γ-GaSe in R3m, Re substitutional on Ga (site 2 of 2), 25% Re doping / DD-RSH-CAM (remark: doubtful: the k-points may have missed a band edge, or a crossing of bands) / calculated ε(lowest unoccupied) − ε(highest occupied) 0.188 eV
β-RhBi2 / MVS / calculated bandgap energy 0.0 eV; vs measured: RhBi2 (phase not stated): band gap = 0 eV (a metal, no gap)